DFT results

Crystal & Space group & System & Theory & Remark & Result \\
\hline
Y2Sc2In3N7 & Imm2 & C substituting for N (site 1 of 7), 14.3% C & PBEsol & doubtful & total spin magnetic moment of the cell 0.305 μ_B; largest on-site spin moment 0.123 μ_B \\
ordered GaSe₀.₅S₀.₅ & - & neutral antisite Ga on the Se sublattice in a sheet, periodic cell with 32 atoms & PBEsol & doubtful & total spin magnetic moment of the cell 0.998 μ_B \\
ScAl₃O₆ & R3, No. 146 & N dopant on an O site (site 2 of 2), dopant: N, 16.7% & PBEsol & - & total spin magnetic moment of the cell 1 μ_B; largest on-site spin moment 0.498 μ_B \\
vacancy-ordered double perovskite rubidium hexachloroplatinate(IV) & - & Se dopant on a Cl site, dopant: Se, 4.17% & PBEsol & - & total spin magnetic moment of the cell 1 μ_B; largest on-site spin moment 0.484 μ_B \\
ordered Cd₀.₂Zn₀.₈Te & Cm, No. 8 & neutral Zn vacancy defect (site 3 of 4), periodic cell with 30 atoms & PBE & doubtful & total spin magnetic moment of the cell 0.191 μ_B; largest on-site spin moment 0.017 μ_B \\
ScGaAlN3 & Imm2 & neutral Ga vacancy, 30-atom cell & revPBE & doubtful: the moment doesn't fit the electron count, so bands are partly filled on this k-mesh & total spin magnetic moment of the cell 1.543 μ_B; largest on-site spin moment 0.253 μ_B \\
MgZnO2 & P3m1 & neutral Mg vacancy, under +2% of biaxial strain in the (0001) plane, 36-atom cell & PBEsol & - & total spin magnetic moment of the cell 1.954 μ_B; largest on-site spin moment 0.241 μ_B \\
TiSi₃C₄ & P3m1, No. 156 & N dopant on a C site (site 4 of 4), 1 out of 16 & vdW-DF-cx & doubtful & total spin magnetic moment of the cell 0.331 μ_B; largest on-site spin moment 0.077 μ_B \\
TiSiC₂ & P6₃mc, No. 186 & Sb dopant on a Ti site, dopant: Sb, 25% & PBEsol & doubtful & total spin magnetic moment of the cell 0.451 μ_B; largest on-site spin moment 0.097 μ_B \\
cesium bromide (CsBr) & I4/mmm, No. 139 & neutral interstitial H atom, biaxial ε_∥ = -1.5% on (001), 32 atoms/cell & PBEsol & - & total spin magnetic moment of the cell 1 μ_B; largest on-site spin moment 0.331 μ_B \\
SnSi2C3 & P3m1 & neutral Sn vacancy (site 2 of 2), 36-atom cell & PBE & doubtful: the moment doesn't fit the electron count, so bands are partly filled on this k-mesh & total spin magnetic moment of the cell 1.743 μ_B; largest on-site spin moment 0.362 μ_B \\
Al₂BAs₃ & P3m1, No. 156 & Si dopant on a B site (site 2 of 2), 1 out of 6 & r2SCANh & doubtful & total spin magnetic moment of the cell 0.500 μ_B; largest on-site spin moment 0.087 μ_B \\
ordered Si₀.₅Ge₀.₅ & R3m, No. 160 & Mn dopant on a Si site (next to 1 Ge and 3 Si), 25% Mn doping, in-plane biaxial strain of +2.4%, (0001) orientation (pseudocubic {111}) & PBE & - & total spin magnetic moment of the cell 3 μ_B; largest on-site spin moment 3.134 μ_B \\
YScInN₃ & Imm2, No. 44 & neutral Sc vacancy defect, periodic cell with 30 atoms & r²SCAN & doubtful: two programs disagree under PBEsol & total spin magnetic moment of the cell 2.994 μ_B \\
BN & - & C substituting for N in a sheet, 1 in 16 & r2SCAN+D3(BJ) & - & total spin magnetic moment of the cell 1 μ_B; largest on-site spin moment 0.234 μ_B \\
double perovskite strontium nickel molybdate & I4/m, No. 87 & neutral antisite Mo on the Ni sublattice, periodic cell with 40 atoms & PBEsol & - & total spin magnetic moment of the cell 7.998 μ_B; largest on-site spin moment 1.511 μ_B \\
ordered Al₀.₇₅Ga₀.₂₅P & P4̄3m, No. 215 & neutral native P interstitial, periodic cell with 32 atoms & PBEsol & - & total spin magnetic moment of the cell 0.917 μ_B; largest on-site spin moment 0.107 μ_B \\
ordered Hf₀.₅Zr₀.₅Se₂ & P3̄m1, No. 164 & I dopant on a Se site (site 4 of 4), 1 out of 24 & PBE+D3(BJ) & doubtful: the moment doesn't fit the electron count, so bands are partly filled on this k-mesh & total spin magnetic moment of the cell 0.504 μ_B; largest on-site spin moment 0.078 μ_B \\
Si & I-43m & P substituting for Si (site 2 of 4), 4.35% P & PBEsol & doubtful & total spin magnetic moment of the cell 0.481 μ_B; largest on-site spin moment 0.013 μ_B \\
magnesium metavanadate (MgV₂O₆) & C2/m, No. 12 & neutral O vacancy defect (5-fold site), periodic cell with 27 atoms & PBE & - & total spin magnetic moment of the cell 2 μ_B \\
ordered Hf₀.₇₅Zr₀.₂₅O₂ & I4̄2m, No. 121 & Cu dopant on a Hf site (site 1 of 2), 1 out of 6 & SCAN & - & total spin magnetic moment of the cell 1 μ_B; largest on-site spin moment 0.427 μ_B \\
Ba₂HfZrO₆ & P4/mmm, No. 123 & K dopant on a Ba site, dopant: K, 25% & r2SCAN0 & doubtful & total spin magnetic moment of the cell 0.249 μ_B; largest on-site spin moment 0.024 μ_B \\
normal spinel magnesium orthotitanate & - & Cl dopant on an O site, dopant: Cl, 12.5% & PBE & - & total spin magnetic moment of the cell 1 μ_B; largest on-site spin moment 0.396 μ_B \\
Ge3Si3N8 & R3 & neutral Si vacancy, 28-atom cell & PBEsol & - & total spin magnetic moment of the cell 4 μ_B; largest on-site spin moment 0.485 μ_B \\
Ba₂ZrTiO₆ & P4mm, No. 99 & N dopant on an O site (next to 1 Ti and 1 Zr), dopant: N, 16.7% & r²SCAN & - & total spin magnetic moment of the cell 1 μ_B; largest on-site spin moment 0.549 μ_B \\
NiBrI & R3m & neutral Ni vacancy, 24-atom cell & PBE+D3(BJ) & doubtful: the moment doesn't fit the electron count, so bands are partly filled on this k-mesh & total spin magnetic moment of the cell 3.338 μ_B; largest on-site spin moment 1.223 μ_B \\
3R-molybdenum ditelluride & - & Fe dopant on a Mo site, dopant: Fe, 14.3% & TASK & - & total spin magnetic moment of the cell 2 μ_B; largest on-site spin moment 2.774 μ_B \\
In₅GaAs₅Sb & P3m1, No. 156 & neutral In vacancy defect (site 1 of 5), periodic cell with 48 atoms & PBEsol & doubtful: the moment doesn't fit the electron count, so bands are partly filled on this k-mesh & total spin magnetic moment of the cell 0.724 μ_B; largest on-site spin moment 0.048 μ_B \\
Hf9Si9C16P2 & R3m & far pair & r²SCAN & doubtful & total spin magnetic moment of the cell 0.466 μ_B; largest on-site spin moment 0.021 μ_B; defect pairing energy (negative when pairing is favourable) -0.087 eV \\
MgZn₂O₃ & I4̄m2, No. 119 & neutral Zn vacancy defect, periodic cell with 30 atoms & PBEsol & - & total spin magnetic moment of the cell 2 μ_B; largest on-site spin moment 0.254 μ_B \\
MgTlH₃ & Pm3̄m, No. 221 & Cd dopant on a Tl site, 1 out of 8 & PBE & doubtful & total spin magnetic moment of the cell 0.407 μ_B; largest on-site spin moment 0.111 μ_B \\
niobium(V) oxide (Nb₂O₅) & Pbam, No. 55 & neutral interstitial F atom, periodic cell with 28 atoms & optB88-vdW & - & total spin magnetic moment of the cell 1 μ_B; largest on-site spin moment 0.829 μ_B \\